Within RPBE, ordered Y-for-Ru substitution (1 per 16 Ru sites) in Ru (space group P6<sub>3</sub>/mmc) (neutral Ru15Y cell of symmetry P-6m2, in tension along [0001], other stresses relaxed) (remark: not checked against measurements; earlier instabilities weren't tested; the pure host has one before its peak) is found to have an ideal tensile strength σ<sub>ideal</sub> at the first Cauchy stress maximum of 25.6 GPa, an engineering tensile strain at peak stress of 15 % and a Δσ<sub>ideal</sub>/σ<sub>ideal</sub>(pure host) of -35.7 %.

Within r²SCAN-D4/SMD//B3LYP-D4, Ga-As bond oxidation by H<sub>2</sub>O<sub>2</sub> + H<sub>3</sub>O⁺ (aqueous, Ga(OH)<sub>2</sub>(H<sub>2</sub>O)-AsH<sub>2</sub> cluster as a model for GaAs) (3 further explicit waters, etchant at 1 mol/L, its parts already together, multistep oxidation) (remark: this method missed its lab check; includes the metal's uptake of water; the metal may hold too few waters) is found to have a first transition-state free energy with respect to infinitely separated reactants (gallium–oxygen bond formation and hydrogen transfer, 25 °C) of -2.7 kJ mol⁻¹, a Gibbs free energy of the intermediate (bond intact, new non-water ligand on the metal) relative to the separated reactants at 25 °C of -40.7 kJ mol⁻¹ and a Gibbs energy of the second transition state relative to the separated reactants (Ga-O forms, As-O forms, Ga-As breaks, O-O breaks and 2 H transfers, 25 °C) of 16.4 kJ/mol.

An O atom (bonded to 2 In and 2 Zn; 2.84 Å from the defect) at an O vacancy holding two H (charge 0; as two H on metals; the missing O was bonded to 1 In and 2 Zn; nearest metals Zn at 2.0 Å, In at 2.1 Å, Zn at 2.3 Å, In at 3.4 Å and In at 3.4 Å) in amorphous oxide of In and Zn in the atomic ratio 2:1 was studied in HSE06 on r²SCAN geometries (remark: such values missed their lab check; a learned potential made the glass), where its electric quadrupole coupling constant C_Q of the O-17 nucleus equals -2.13 MHz.

An O atom (bonded to 3 In; 2.80 Å from the defect) at interstitial H (charge -1; as H on metal; nearest metals In at 1.8 Å, In at 2.1 Å, In at 2.8 Å, In at 2.9 Å and In at 3.5 Å) in amorphous In-Ga oxide (In:Ga = 3:1) was studied in HSE06 on r²SCAN geometries (remark: such values missed their lab check; a learned potential made the glass; usually not the lowest form at this charge), where its electric quadrupole coupling constant C_Q of the O-17 nucleus equals 5.68 MHz.

aqueous-phase rupture of the Si–O linkage by H2O in tin silicate modeled as the cluster SiF<sub>3</sub>-OSn(OH)<sub>3</sub> (3 further explicit waters, in pure water, associative path) was studied in LC-ωPBE-D3(BJ)/SMD//B3LYP-D4 (remark: this method missed its lab check; no saddle was found, so a constrained structure stands in for it; includes the metal's uptake of water; the metal may hold too few waters; forms with a further bridge, which can be much lower, were left out), where its Gibbs free energy change at 25 °C on going from the separated reactants to transition state 4 (breaking of the Si-O bond) equals -14.1 kJ mol⁻¹.

Within LAK on r²SCAN geometries, an In atom (bonded to 6 O at 2.11 to 2.35 Å) in amorphous oxide of In and Ga in the atomic ratio 1:5 (defect-free, quenched sample 8) (remark: such values missed their lab check, which had only other elements; a learned potential made the glass) is found to have a ¹¹⁵In quadrupolar coupling constant C_Q of 172 MHz.

Within hybrid DFT (HSE06), a Ga vacancy near the interface of Al2O3 on Ga-terminated GaAs(001) (6.1 Å into the GaAs from interface 1, the upper cation-terminated (001) face of GaAs against Al2O3, at a site bonded to 4 As) (remark: one site in one model; not converged with the cell's size; this method missed its lab check) is found to have an E<sub>T</sub>,vert(-2→-3) − E<sub>V</sub>(GaAs) of 0.89 eV, an ionic relaxation energy in charge state -3 after a vertical transition from charge state -2 of 0.20 eV, an E<sub>T</sub>,vert(-3→-2) − E<sub>V</sub>(GaAs) of 0.54 eV, an ionic relaxation energy in charge state -2 after a vertical transition from charge state -3 of 0.14 eV and a ΔQ = (Σ m<sub>i</sub> ΔR_i²)^½ between charge states -2 and -3 of 2.5 amu^½ Å.

A surface Ti atom (bonded to 5 O, and to Cl of the adsorbate; 0.9 Å below the adsorbate-free surface's top heavy atom) beside reacted MoO2Cl2 (split into ClMoO2 (on O and Ti) and Cl (on Ti)) on clean rutile TiO<sub>2</sub>(110) (coverage 0.87 per nm²) was studied in PBEsol ΔSCF on r²SCAN+rVV10 geometries (remark: its lab check passed, but had no case like this; other products may be lower; less sure, as electrons probably drifted into a level that the hole pulls down; less sure for a transition metal in a compound), where its Ti 2p3/2 chemical shift referenced to the substrate's own Ti 2p3/2 line equals 0.16 eV.

Within r²SCAN+rVV10 on rescaled r²SCAN geometries, Cl at an interstitial site in HfB<sub>2</sub> (space group P6/mmm) (under 1 bar of Cl2, if no compound forms) (remark: not checked against measurements) is found to have a log₁₀ c<sub>eq</sub> (dissolved Cl atoms per host atom, T = 100 °C) of -170.7, a log₁₀ c<sub>eq</sub> (dissolved Cl atoms per host atom, T = 400 °C) of -96.9 and a log₁₀ c<sub>eq</sub> (dissolved Cl atoms per host atom, T = 800 °C) of -62.6.

Within r²SCAN+rVV10, cation-codoped polar orthorhombic ZrO<sub>2</sub> containing Al (6.25% of cation sites) and Ta (6.25% of cation sites) (clamped to the polar phase's (001) plane at -2% biaxial strain, in its own lowest orientation, one quasi-random Zr28Al2Ta2O64 cell) is found to have an average effective coordination number of O of 3.2 and a mean bond distance of O to its bonded neighbours of 2.116 angstrom.

Within r²SCAN on r²SCAN+rVV10 geometries, a surface O atom (bonded to H, and to O of the adsorbate; accepting an H bond from O, donating an H bond to O; 0.5 Å above the adsorbate-free surface's top heavy atom) beside reacted atomic O (turned into HO2 (with OH from the slab, on Si)) on α-quartz SiO<sub>2</sub>(10-10) (vicinal silanol density 7.6 nm⁻²) (coverage 0.76 per nm²) (remark: other products may be lower; less sure, as electrons probably drifted into a level that the hole pulls down) is found to have a q<sub>Bader</sub>(O) with the core hole (hole charge included) of -0.42 e.

The reaction Ge-O + HBr → Ge-Br + H-O of one molecule with one Ge-O bond in vitreous GeO<sub>2</sub> (at one 1.74 Å bond picked as typical, with the attacked Ge bonded to 4 O, and the leaving O to 2 Ge at an angle of 127° to the bond) was studied in transition-state theory on r²SCAN+rVV10 (remark: not checked against measurements; a learned potential made the glass; rough, as the saddle's unstable mode wasn't resolved; the attacked bond doesn't fully break; a higher saddle may lie on the way; no tunnelling or back reaction), where its log10 of the pre-exponential factor in s⁻¹ at 25 °C, including the zero-point contribution equals 9.2, its log10 of the first-order rate constant in s⁻¹ at 400 °C for a molecule adjacent to the bond equals 1.9, its log10 of the reaction rate per bond in s⁻¹ at 400 °C, in equilibrium with the gas at 1 bar equals -0.9, its log10 of the pre-exponential factor in s⁻¹ at 400 °C, including the zero-point contribution equals 10.0, its log10 of the first-order rate constant in s⁻¹ at 900 °C for a molecule adjacent to the bond equals 5.6 and its log10 of the reaction rate per bond in s⁻¹ at 900 °C, in equilibrium with the gas at 1 bar equals 1.6.

Within PBEsol on r²SCAN geometries, a recoiling P atom in InP (space group F-43m) (bonded to 4 In, 144-atom cell at 0 K, kicked along [0.17 -1 0.01], 48° from pointing at a bonded neighbour, on a line that passes 1.7 Å from the In atom 4.6 Å ahead, one trajectory after a recoil of 15.7 eV) (remark: not checked against measurements) is found to have a stored defect energy after relaxation of 4.40 eV.

thorium diffusion along the CSL heterointerface of Ir(111) and N-terminated TaN(0001) in the WC structure (matched at 16:13 surface cells, rotated by 13.9°, TaN strained by 2.7% and 2.7%) was studied in DFT (r2SCAN) (remark: this method missed its lab check; an idealized interface; may depend on the cell's width), where its migration barrier of the Th_Ir–V_Ir complex in the [-101] direction equals 5.12 eV, its migration barrier of the Th_Ir–V_Ir complex in the [1-21] direction equals 5.12 eV and its E<sub>m</sub> of the Th interstitial/interstitialcy along [-101] equals 2.95 eV.

Within HSE06-D3(BJ)//r²SCAN+rVV10, the reaction O-H* + O-In(OH)2* → (O)2In(OH)* + H2O (condensation; following O-H* + InMe3 → O-InMe2* + CH4 and then O-InMe2* + H2O → O-InMe(OH)* + CH4 and then O-InMe(OH)* + H2O → O-In(OH)2* + CH4; the grafted In is bonded to one O and two OH of the surface) on hydroxylated α-Al<sub>2</sub>O<sub>3</sub>(0001) slab carrying 15.3 bridging OH groups per square nanometre (1.37 nm² cell) is found to have a calculated thin-slab band gap including surface states before the reaction of 5.42 eV, a highest occupied level of the slab relative to the vacuum level before the reaction of -6.57 eV, a pre-reaction slab LUMO (vs. vacuum) of -1.16 eV, a calculated thin-slab E<sub>g</sub> at the TS including surface states of 5.14 eV, a calculated E<sub>gap</sub> (thin slab, incl. surface states, after reaction, any gas product removed) of 4.83 eV and a vacuum-referenced highest occupied level of the reacted slab once any volatile product has desorbed of -6.47 eV.

Within DFT (r2SCAN), a Ga atom (bonded to 5 O; 3.96 Å from the defect) (the higher in shift of 2 such) at an O vacancy (charge +2; the missing O was bonded to 4 In; nearest metals In at 2.2 Å, In at 2.4 Å, In at 2.6 Å, In at 2.7 Å and In at 3.5 Å) in amorphous In-Ga oxide (In:Ga = 2:1) (remark: not checked against measurements; a learned potential made the glass; without the cell's charged background, about 0.2 eV higher per unit of positive charge; with the core hole its sign may differ) is found to have an initial-state gallium 1s core-electron binding energy minus its mean value in the film without defects of 0.24 eV and a defect-induced initial-state shift in the Ga 1s binding energy of the same atom of 0.24 eV.

an As dangling bond (backed by one As, one Ga and one In) with added NH<sub>2</sub> near the interface of Al<sub>2</sub>O<sub>3</sub> on As-terminated In<sub>0.5</sub>Ga<sub>0.5</sub>As(001) (0.9 Å into the In0.5Ga0.5As from interface 1, the upper As-terminated (001) face of In0.5Ga0.5As against Al2O3) was studied in DFT (r2SCAN) (remark: one site in one model; the site was built around H, so may be tight; a lower structure may be missing; the passivant also bonds to other atoms; its depth differs with its charge; not checked against measurements), where its energy of the passivation reaction with N<sub>2</sub> and H<sub>2</sub> molecules as atom reservoirs, Fermi level at the mid-gap of In<sub>0.5</sub>Ga<sub>0.5</sub>As, exothermic < 0 equals -1.25 eV and its passivation energy ΔE<sub>pass</sub> with NH<sub>3</sub> as precursor and 1/2 H<sub>2</sub> as by-product (negative = exothermic), E<sub>F</sub> at midgap of In<sub>0.5</sub>Ga<sub>0.5</sub>As equals -0.26 eV.

Within DFT (r2SCAN), an O atom (bonded to 1 In, 1 Ga and 1 Zn; 3.60 Å from the defect) at an O vacancy with one H 3.5 Å away (charge -1; as H on metal; the missing O was bonded to 2 In and 1 Zn; the metals nearest to the vacant site are In at 1.6 Å, Zn at 1.7 Å, Zn at 1.8 Å, In at 3.6 Å and Zn at 4.0 Å) in amorphous multicomponent oxide with In, Ga and Zn cations in a mole ratio of 2:1:2 (remark: not checked against measurements; a learned potential made the glass; metals trap two of the electrons, and in HSE06 such forms are almost never as stable as charge +1; without the cell's charged background, about 0.2 eV higher per unit of positive charge; with the core hole its sign may differ) is found to have an initial-state oxygen 1s core-electron binding energy minus its mean value in the film without defects of -0.11 eV and a defect-induced initial-state shift in the O 1s binding energy of the same atom of -0.04 eV.

GaAlAs<sub>2</sub> (P-4m2) doped with magnesium to 6.8×10²⁰ cm⁻³ (6.25% of the gallium sites) (ordered alloy, periodic array of neutral dopants, at the undoped r2SCAN lattice, no spin-orbit coupling) was studied in LAK on r²SCAN geometries (remark: not checked against measurements), where its number of free holes contributed by each dopant atom equals 1.

Within DFT (r2SCAN), a Zn atom (bonded to 4 O; 2.29 Å from the defect) at interstitial H (charge +1; as a hydroxyl; nearest metals Zn at 2.3 Å, Zn at 2.4 Å, Ga at 2.5 Å, Zn at 2.8 Å and Zn at 3.0 Å) in amorphous oxide of Ga and Zn in the atomic ratio 1:2 (remark: such values missed their lab check; a learned potential made the glass) is found to have a C_Q (e²qQ/h) of ⁶⁷Zn of -18.3 MHz and an EFG asymmetry parameter η of 0.14.

Within PBEsol ΔSCF on r²SCAN geometries, a vacancy–Mg defect pair (V<sub>As</sub>–Mg<sub>Ga</sub>) in GaAs (charge -2, atom: As with 3 Ga at 2.42 to 2.43 Å and 1 Mg at 2.61 Å, 2.6 Å from the defect) (remark: such values missed their lab check; one k-point can split like atoms by about 0.3 eV) is found to have a ΔE<sub>B</sub>(As 3d) relative to the perfect crystal of -0.83 eV.

cyclo[C(CH<sub>3</sub>)(SiH<sub>3</sub>)CHCHCHCH] on ZrSi<sub>2</sub>(021), Si-terminated, axes c < a < b was studied in rev-vdW-DF2, where its C–Si bond length in the adsorbate equals 1.96 angstrom and its longest intra-adsorbate Si-H bond length equals 1.66 angstrom.

cubic SrTiO3 (Pm-3m) with La on 12.5% of the Sr sites (2.1×10²¹ cm⁻³) (periodic array of neutral dopants, at the undoped r2SCAN lattice, no spin-orbit coupling) was studied in TASK on r²SCAN geometries (remark: the same calculation in HSE06 missed its lab check; forms that distort the whole host were lower), where its Drude effective mass of the dopant-free host with as many conduction electrons, modelled with rigid bands equals 0.803 m_e and its unscreened plasma energy E<sub>p</sub> for an equal density of conduction electrons in the frozen band structure of the undoped crystal equals 1.90 eV.

Within rev-vdW-DF2, the reaction HfCpCl3* → HfCl3* + (Cp)* on Si-terminated HfSi(210) (axes b < c < a) (remark: this method puts whole depositions too far uphill) is found to have a ΔE of reaction with adsorbates at infinite separation of -0.05 eV.